DFT-r2SCAN predicts that the (110) surface of CoCuAl2 (P4/mmm) (10.2 Å film) has a net magnetization of 0.17 Bohr magnetons per atom.